Simulation summary

crystal & symmetry & functional & result \\
\hline
rhombohedral vanadium ruthenium silicide (V$_3$Ru$_3$Si$_2$) & R3m, No. 160 & r²SCAN & ε′(633 nm) 22; imaginary part of the dielectric constant at a wavelength of 633 nm 29 \\
rhombohedral francium radium zinc fluoride (FrRa$_2$Zn$_2$F$_9$) & R3m, No. 160 & r²SCAN shifted to the HSE06 gap & refractive index in the long-wavelength limit 1.59; ε$_{inf}$ 2.53; refractive index n (λ = 589 nm) 1.60; long-wavelength Δn 0.004; refractive-index anisotropy at 589 nm 0.005; Abbe number 89 \\
triclinic SrCu(HF$_2$)F$_4$ & P$\bar{1}$, No. 2 & r²SCAN & average Bader volume of Sr 16.7 Å3; average Bader volume of Cu 8.9 Å3; average Bader volume of H 0.8 Å3; average Bader volume of F 14.1 Å3 \\
rhombohedral intermetallic BaAg$_6$In$_{12}$ & R$\bar{3}$m, No. 166 & r²SCAN & ω$_p$ 4.88 eV; root-mean-square Fermi velocity 7.65 ×10⁵ m/s; ρ·λ 16.8 ×10⁻¹⁶ Ω m²; minimum plasma frequency 4.11 eV; Drude plasma energy (maximum over directions) 5.22 eV; ρλ product along the best axis 15.0 ×10⁻¹⁶ Ω m² \\
Mn2Al9 & P21/c & r²SCAN & number of 3d electrons per manganese atom in filled states 6.1; normalized first moment of the occupied Mn 3d projected density of states about E$_F$ -2.05 eV; number of 3p electrons per aluminum atom in filled states 2.1; normalized first moment of the occupied Al 3p projected density of states about E$_F$ -4.03 eV \\
Sr(PF6)2 & P-4m2 & r²SCAN+rVV10 & electron effective mass m* 0.65 m_e \\
orthorhombic YMnO$_3$ & - & r²SCAN+U & average spin moment per Mn atom including induced moments 4 Bohr magnetons \\
monoclinic scandium tantalum gallium nitride (Sc$_4$Ta$_2$Ga$_3$N$_3$) & C2/c, No. 15 & r²SCAN & enthalpy of formation -1.2 eV per atom \\
HfV5Ga6 & Cmmm & r²SCAN & orbital-resolved DOS at E$_F$ for Hf 5d (eV⁻¹ per Hf atom) 0.42; orbital-resolved DOS at E$_F$ for V 3d (eV⁻¹ per V atom) 0.66; orbital-resolved DOS at E$_F$ for Ga 4s (eV⁻¹ per Ga atom) 0.025; orbital-resolved DOS at E$_F$ for Ga 4p (eV⁻¹ per Ga atom) 0.12 \\
orthorhombic calcium platinum phosphide (CaPt$_5$P$_2$) & Immm, No. 71 & r²SCAN & cell volume per atom 17 A^3/atom \\
SrB2S4 & I4/m & r²SCAN & calculated minimum direct band gap 3.25 eV \\
tetragonal strontium scandium iridium germanide (Sr$_2$ScIr$_4$Ge$_3$) & P$\bar{4}$m2, No. 115 & r²SCAN & cell volume per atom 19 A^3/atom \\